trigonal GaAlBAs3 (P3m1, #156), (11-20) surface, 5.8 Å thick film by r²SCAN → E_vac − E_VBM 4.77 eV
tetragonal CaBiS2F (P4/nmm, #129), two-dimensional structure, 2 ML by PBEsol+D3(BJ) → E_vac − E_VBM 4.98 eV
trigonal Te, (0001) surface, 14.0 Å thick film by HSE → workfunction 4.72 eV; vs lab value: Te (P3121): work function 4.8 eV (photoelectric)
EuB6 (Pm-3m), (110) surface, 8.8 Å film by GGA-PBEsol → average distance from each atom to its closest neighbor 1.847 Å, slab thickness between the outermost nuclei 7.569 Å, shortest nearest-neighbor distance 1.634 Å
orthorhombic ordered Mg0.5Zn0.5F2 (Cmmm, #65), (100) surface, 10.1 Å thick film by GGA-PBE → electron affinity (EA) 4.65 eV
orthorhombic ordered Ta0.6Nb0.4C (Immm, #71), (010) surface, 4.4 Å thick film by GGA-PBE → workfunction 3.46 eV
orthorhombic Al2Cu (Immm, #71), (001) surface, 8.3 Å thick film by GGA-PBEsol → workfunction 4.17 eV
Ga2Sc3AlB2N8 (C2) by MACE-MPA-0 (machine-learned potential) (remark: doubtful: it relaxed to a cell whose proportions differ from the given one's by over 8%) → B_0 172 GPa